We ran r2SCAN meta-GGA on intermetallic Co₂Sn₃ [P-3m1] (cell parameters taken from Co₂In₃) and found that its density of states within about 0.2 eV of the Fermi energy is 0.475 states/eV per atom.